gas-phase reaction B(nPr)Cl2 → BCl2 + nPr / ωB97M(2)//PBE0-D3(BJ) (remark: not checked against measurements) / bond dissociation enthalpy at 298 K: 438.3 kJ mol⁻¹
zinc-blende indium arsenide in F-43m, no. 216, Ca substituting for In, charge -1, no free-carrier scattering, 1e20 defects/cm³ / HSE06 (partly with r²SCAN force constants) + T-matrix and Boltzmann transport (remark: the same calculation in r2SCAN missed its lab check on dopants that give free carriers; the defect's scattering is probably a little low) / average phonon-defect scattering rate at 0.5 THz: 0.32 ns⁻¹ / average phonon-defect scattering rate at 1 THz: 13 ns⁻¹ / average phonon-defect scattering rate at 1.5 THz: 79 ns⁻¹ / average phonon-defect scattering rate at 2 THz: 32 ns⁻¹